Calculated properties

formula  symmetry  case  theory  remark  result
CaNi3CuB  P6/mmm  cobalt substitutional on copper, 1 out of 6  HISS  -  DOS within ~0.4 eV of E<sub>F</sub> 0.242 states/eV per atom; near-E<sub>F</sub> spin polarization -2.32 %; total spin moment per cell 2.811 μB; largest atomic spin magnetic moment 2.603 μB
hexagonal zirconium monoxide  -  -  HSE06  doubtful: the average over energy may be far from the value at the Fermi level itself, and can even change the other way  DOS within ~0.4 eV of E<sub>F</sub> 0.027 states/eV per atom
BaPd2P2  Cmme  -  r2SCAN  -  DOS within ~0.4 eV of E<sub>F</sub> 0.516 states/eV per atom
CsCl-type VRu  -  Hf<sub>V</sub>, site fraction 1/16  r2SCAN+rVV10  -  DOS within ~0.4 eV of E<sub>F</sub> 1.454 states/eV per atom
VIr<sub>2</sub>Al<sub>8</sub> intermetallic  Immm  Ge<sub>Al</sub> (next to 7 Al, 3 Ir and 1 V), site fraction 1/32  HSE06  -  DOS within ~0.4 eV of E<sub>F</sub> 0.109 states/eV per atom
A15 V<sub>3</sub>Pd  -  -  PBEsol  -  DOS within ~0.4 eV of E<sub>F</sub> 1.351 states/eV per atom
1T-palladium diselenide  P-3m1  -  SOGGA  -  DOS within ~0.4 eV of E<sub>F</sub> 0.404 states/eV per atom
calcium nickel oxide (CaNi<sub>2</sub>O<sub>5</sub>)  Pmmn  Pt<sub>Ni</sub>, site fraction 1/8  vdW-DF-C09  -  DOS within ~0.4 eV of E<sub>F</sub> 0.533 states/eV per atom; near-E<sub>F</sub> spin polarization -13.18 %; total spin moment per cell 5.402 μB; largest atomic spin magnetic moment 0.641 μB
Pt2 Se4 Te2 V1  C2/m  -  HSE06+D3(BJ)  -  DOS within ~0.4 eV of E<sub>F</sub> 0.218 states/eV per atom; near-E<sub>F</sub> spin polarization 8.43 %; largest atomic spin magnetic moment 1.881 μB
hafnium titanium telluride (Hf<sub>2</sub>TiTe<sub>6</sub>)  R-3  -  r2SCAN+D3(BJ)-ATM  -  DOS within ~0.4 eV of E<sub>F</sub> 0.342 states/eV per atom
sodium barium tantalum oxide (NaBaTa<sub>2</sub>O<sub>6</sub>)  Cmmm  -  r2SCAN  -  DOS within ~0.4 eV of E<sub>F</sub> 0.172 states/eV per atom
Ca<sub>5</sub>Au<sub>2</sub>Sn intermetallic  Fmmm  Zn<sub>Au</sub>, site fraction 1/8  HSE06  -  DOS within ~0.4 eV of E<sub>F</sub> 0.463 states/eV per atom
chromium gallium selenide (Cr<sub>2</sub>GaSe<sub>4</sub>)  Fd-3m  -  PBEsol  -  DOS within ~0.4 eV of E<sub>F</sub> 0.363 states/eV per atom; near-E<sub>F</sub> spin polarization 16.00 %; largest atomic spin magnetic moment 2.975 μB
Sr2Rh3PtGa4  P-4m2  neutral Rh vacancy (5-fold site), 30-atom cell  r2SCAN  -  DOS within ~0.4 eV of E<sub>F</sub> 0.424 states/eV per atom
Sr7CaSb2As2  Immm  close pair  r2SCAN  -  DOS within ~0.4 eV of E<sub>F</sub> 0.457 states/eV per atom; pair binding energy (negative = bound) -0.021 eV
ThCr2Si2-type BaRu2As2  I4/mmm  neutral Ru vacancy, 25-atom cell  r2SCAN  -  DOS within ~0.4 eV of E<sub>F</sub> 0.436 states/eV per atom